When an O atom (bonded to 1 In, 2 Ga and 1 Zn; 2.83 Å from the defect) at interstitial H (charge -1; as H on metal; nearest metals In at 1.9 Å, In at 1.9 Å, Ga at 2.8 Å, Ga at 2.8 Å and Zn at 3.2 Å) in InGaZnO4 in the amorphous state is calculated with LAK on r2SCAN geometries (remark: such values missed their lab check; a learned potential made the glass; usually not the lowest form at this charge; includes a lasting rearrangement of the glass), the ¹⁷O quadrupolar coupling constant C_Q is -2.41 MHz. When the step along [001] on the (110) surface of cubic Ag (space group Fm-3m) (unreconstructed monatomic step, vicinal (650) surface, terrace width 15.8 Å, averaged over Ag atoms with coordination number 7 (cutoff 3.44 Å)) is calculated with PBEsol, the outward displacement from the bulk position normal to the vicinal surface is -0.11 Å, the average change from bulk in the lengths of bonds to neighboring atoms is -1.7 % and the centroid of the occupied d-projected DOS with respect to EF is -4.03 eV. We ran rev-vdW-DF2 on CrB-type ScSi and found that its volume per atom is 17.9 Å3/atom. We ran harmonic transition-state theory on rev-vdW-DF2 on the reaction AlCl* → Al* + Cl* on Al/Ni-terminated NiAl(110) precovered with 10.7 O per nm² (0.94 nm² of surface per periodic cell) (remark: this method missed its lab check on clean surfaces' barriers; the surface itself rearranges; any barrier to entering the layer is left out; only an estimate, as no saddle converged) and found that its common logarithm of the reaction probability per surface collision from the gas phase at 300 °C, layer blocking not included is 0.0. We ran r2SCAN+rVV10 on originally adsorbate-free Ge(100) with buckled dimer rows in p(2×2) order, with 3.1 HCl nm⁻² added by adsorption (simulation cell with a 1.28 nm² cross-section parallel to the surface) and found that its average Bader charge on added H atoms coordinated to 1 Ge is -0.26 e and its mean bonded H-Ge interatomic distance, added H attached to 1 Ge is 1.530 Å. When one added water molecule (whole or as two hydroxyls) in amorphous In-Zn oxide (In:Zn = 1:2) (at a site beside a void where it rests at charge 0 as two hydroxyls, with O bonded to Zn at 1.95 Å, In at 2.19 Å, Zn at 2.29 Å, and O bonded to Zn at 1.96 Å, Zn at 1.98 Å, Zn at 2.46 Å, Fermi level at the conduction band minimum, against water vapour) is calculated with r2SCAN (remark: a learned potential made the glass; not checked against measurements, and a related check on crystals missed; without dispersion; one site in one model), the energy required to form the defect in charge state 0 is -0.94 eV. We ran HSE06-D3(BJ)//r2SCAN+rVV10 on the reaction Cl* + H* → HCl(g) (recombinative desorption) at neighbouring atoms of two dimers in one row (Si-Cl and Si-H) on Si(001)-2×1 surface with a single subsurface Ga atom beneath the reactive site, otherwise clean (cell cross-section 2.36 nm² parallel to the surface) (remark: not checked against measurements) and found that its overall reaction energy, products separated is 2.64 eV. We ran HSE06 on an O-on-N antisite defect (O_N) in orthorhombic Si2N2O (space group Cmc2_1) (charge -2, spin 1/2, about C1 symmetry, nucleus: Si with 2 O at 1.71 to 1.75 Å and 2 N at 1.75 to 1.81 Å, 2.83 Å from the atom with the most spin) (remark: this charge is never the stable one; the isotropic part lacks core polarization) and found that its ²⁹Si HFC Axx (principal value of smallest magnitude) is -307 MHz, its ²⁹Si principal hyperfine coupling constant (intermediate in magnitude) is -308 MHz and its ²⁹Si A-tensor eigenvalue of greatest magnitude is -367 MHz. When the reaction pyridine → C5H4N* + H* (by C-H scission, on the surface's metal atoms) on pristine TiN(100) (cell footprint 1.16 nm²) is calculated with optB88-vdW//r2SCAN+rVV10 (remark: r2SCAN+rVV10 missed its lab check on barriers; its electronic state is in doubt), the ETS − EIS, with the adsorbed state as initial state (IS) is 1.15 eV and the ETS relative to the separated reactants is 0.08 eV. When monoclinic (P21/c) HfO2 with Sc on 12.5% of the cation sites and compensating vacancies on 3.12% of the O sites (clamped to the polar phase's (001) plane at -2% biaxial strain, in its own lowest orientation, one quasi-random Hf28Sc4O62 cell) is calculated with r2SCAN+rVV10, the effective coordination number around Sc is 6.1, the mean bond length around Sc is 2.098 Å, the effective coordination number around Hf is 6.5, the mean bond length around Hf is 2.100 Å, the effective coordination number around O is 3.4 and the mean bond length around O is 2.100 Å. We ran transition-state theory on rev-vdW-DF2//r2SCAN+rVV10 on the reaction O-[C3H9Si]* + HfCl4 → O-HfCl3* + [C3H9Si]Cl at a full inhibitor layer of (dimethylamino)trimethylsilane (bound by SiMe3(NMe2) + H* → SiC3H9* + C2H7N; 3.9 per nm²) on amorphous Ta2O5 with 4.7 OH per nm² (1.27 nm² cell, gas at 10 Pa) (remark: not checked against measurements; a higher saddle may lie on the way; one patch of a glass that a learned potential made; the slab has a lower form; with estimated vibrations) and found that its log10 of the net turnover frequency in s⁻¹ at 150 °C, neglecting competing reactions is -25.5, its log10 of the net turnover frequency in s⁻¹ at 250 °C, neglecting competing reactions is -20.7 and its log10 of the net turnover frequency in s⁻¹ at 350 °C, neglecting competing reactions is -17.4. We ran PBE0-D3(BJ) on gaseous BF3(NCMe) (NCMe: acetonitrile) and found that its R(B-F), central atom-ligand is 1.353 Å, its R(B-N), central atom-ligand is 1.757 Å, its partial charge on the central B from IAO population analysis is 0.92 e and its net atomic charge of the central boron atom by Bader partitioning is 2.47 e.